DFT results

Formula; Space group; System; Theory; Remark; Result
the reaction Ni(CH2CHCH2)Cp(g) + 1/3 HCHO(g) → Ni(s) + 5/3 CpH(g) + 1/3 H2O(g); -; -; rev-vdW-DF2; this method missed its lab check, putting depositions too far uphill; "ZPE-uncorrected reaction energy (electronic energies only) -0.59 eV; Gibbs reaction energy at 200 °C, all gases at 1 bar each -1.03 eV; Gibbs reaction energy at 300 °C, all gases at 1 bar each -1.11 eV; Gibbs reaction energy at 400 °C, all gases at 1 bar each -1.20 eV"
copper; Fm-3m, No. 225; randomly distributed substitutional Ni on Cu sites, c = 25.0/100 per lattice site, no phonons, direction-averaged; PBEsol + Kubo-Greenwood; -; "residual (zero-temperature) resistivity 14.6 μΩ cm; ρ_res/c (c = defect concentration) 0.58 μΩ cm per % of sites"
iridium monosilicide; Pnma, No. 62; helium trapped by the iridium vacancy, He coordinated by 6 Si and 4 Ir, vacancy formation energy included, He referenced to He gas and removed Ir to elemental Ir; r²SCAN+rVV10 on rescaled r²SCAN geometries; not checked against measurements; "E_sol (no ZPE) 3.45 eV; solution energy including r2SCAN zero-point energy 3.55 eV"
reaction Hf(NH3)Cp2Cl2* → Hf(HCl)(NH2)Cp2Cl* on Hf/N-terminated HfN(100); -; -; harmonic transition-state theory on r²SCAN+rVV10//rev-vdW-DF2; "the same calculation in rev-vdW-DF2 missed its lab check on barriers; an adsorbate's ring lies on the surface, and has nearly left its metal; the barrier may be far too high, as the path may not begin at the reactant's lowest pose; only an estimate, as no saddle converged"; common logarithm of the rate constant of the back reaction in s⁻¹ at 300 °C -8.8
polar orthorhombic (Pca21) ZrO2 with Al on 6.25% of the cation sites and compensating vacancies on 1.56% of the O sites, with the dopants filling adjacent cation planes in turn, normal to the polar phase's b axis; -; tetragonal-phase-mediated homogeneous ferroelectric switching, Zr30Al2O63 supercell, zero external stress; DFT (LDA); "the same calculation in r2SCAN+rVV10 missed its lab check; real films switch at far lower fields"; "intrinsic coercive field from max. dE/dP along the path, forward switching 8.7 MV/cm; ideal coercive field from the steepest point of the switching energy profile, backward 10.4 MV/cm"
zirconium(IV) silicate; I41/amd, No. 141; defect pair of N incorporated on the O sublattice and La incorporated on the Zr sublattice (N_O–La_Zr), lowest-energy structure taken separately for each charge; DFT-HSE06; "the spin is unsure; the pair may not be bound; the supercell may bias an open shell's anisotropy; not checked against measurements"; "ε(0/-1) − E_VBM at ΔV/V = -1.5% (hydrostatic) 2.065 eV; ε(0/-1) − E_VBM at ΔV/V = +1.5% (hydrostatic) 2.063 eV; ε(0/-1) − E_VBM at -2% biaxial (001) strain 2.032 eV; ε(0/-1) − E_VBM at +2% biaxial (001) strain 2.084 eV; defect level E(0/-1) − E_v in the most stable orientation, uniaxially stressed along [100] to -1% strain 2.072 eV; defect level E(0/-1) − E_v in the most stable orientation, uniaxially stressed along [100] to +1% strain 2.086 eV"
amorphous organosilicate dielectric (SiCOH) averaging 0.33 methyl groups per silicon atom (simulated as Si30C10O55H30); -; reaction Si-CH3 + HBr → Si-Br + CH4 of one molecule with one Si-CH3 bond, for one 1.83 Å Si–C bond selected for low transition-state energy, attacked Si coordinated by 3 O and 1 C, leaving C by 3 H and 1 Si, at 110°, 110° and 112° to the breaking bond; transition-state theory on r²SCAN+rVV10; "not checked against measurements; the glass is a bond-switching model; no tunnelling or back reaction"; base-10 logarithm of the ZPE-inclusive rate prefactor in s⁻¹ at 900 °C 12.1
fluorite calcium difluoride; -; Br incorporated on the F sublattice (Br_F); r²SCAN with HSE06 band edges; "a charge may not be stable; such peaks were too low in GaN"; PL peak position for radiative electron capture by the +1 charge state 5.37 eV
reaction Sc(Me-amd)(Cp)* → Sc(Cp)* + Me-amd* on Sc/Si-terminated ScSi(010) (axes c < a < b); -; Me-amd: N,N'-dimethylacetamidinate; RPBE//rev-vdW-DF2; this method puts whole depositions too far uphill; surface reaction energy ΔE, each adsorbate in its own cell 0.91 eV
Ru2Al3; I4/mmm; free-standing 0.66 nm thick (101) film, 11 atomic layers, both faces Al-terminated and cut 0.58 Å above the next Al layer, 300 K, current along [010], by projection on atomic spheres; DFT-r2SCAN; -; "layer-resolved ballistic conductance fraction (layer 1 from the top, Al plane) 2.0 %; layer-resolved ballistic conductance fraction (layer 2 from the top, Al plane) 3.7 %; layer-resolved ballistic conductance fraction (layer 3 from the top, Ru plane) 26.1 %; layer-resolved ballistic conductance fraction (layer 4 from the top, Ru plane) 15.6 %; layer-resolved ballistic conductance fraction (layer 5 from the top, Al plane) 2.0 %; layer-resolved ballistic conductance fraction (layer 6 from the top, Al plane) 1.1 %"
gaseous Cr(C6H6)(CO)2; -; name: (benzene)dicarbonylchromium; ωB97M-V//ωB97X-D3(BJ); a ground state's spin is unsure; spin multiplicity of the lowest electronic state 3
amorphous InGaZnO_x (In/Ga/Zn molar ratio 2/3/1); -; random O atom, without defects; r²SCAN with half a core hole; "such values missed their lab check; a learned potential made the glass"; "mean of 64 site-resolved O K-edge NEXAFS onsets (threshold of 0.25 Mb, spectra broadened by 1 eV and calibrated to the experimental peak of ZnO) 532.25 eV; onset energy E_onset of the O K absorption edge at 0.25 Mb (smallest of 64 site values, 1 eV broadening, calibrated against the measured ZnO peak) 530.44 eV; O K-edge onset (σ = 0.25 Mb, 1 eV broadening, calibrated to expt. ZnO peak, max. of 64 sites) 533.61 eV; 1σ spread in the O K-edge onset energy across 64 sites 0.57 eV; onset energy of oxygen K-shell absorption (0.25 Mb crossing, 1 eV spectral broadening, calibrated with the measured ZnO peak, average of the 7 atoms with bonds to 2 Ga and 1 Zn) 532.59 eV; onset energy of oxygen K-shell absorption (0.25 Mb crossing, 1 eV spectral broadening, calibrated with the measured ZnO peak, average of the 3 atoms with bonds to 2 Ga and 2 Zn) 532.85 eV"